First-principles data

## gas-phase reaction GaF3(SMe2) → GaF3 + Me2S
PBE0-D3(BJ) results
Ga-S distance to the leaving ligand in the reactant: 2.390 Å
total Wiberg-Mayer bond order to the leaving ligand: 0.54
relaxed force constant of the bond that breaks: 99 N/m
Bader charge on the leaving ligand in the reactant: 0.23 e
electronic dissociation energy to unrelaxed fragments: 170 kJ/mol

## gas-phase reaction GaH3(SMe2) → GaH3 + Me2S
PBE0-D3(BJ) results
Ga-S distance to the leaving ligand in the reactant: 2.481 Å
total Wiberg-Mayer bond order to the leaving ligand: 0.53
relaxed force constant of the bond that breaks: 63 N/m
Bader charge on the leaving ligand in the reactant: 0.13 e
electronic dissociation energy to unrelaxed fragments: 98 kJ/mol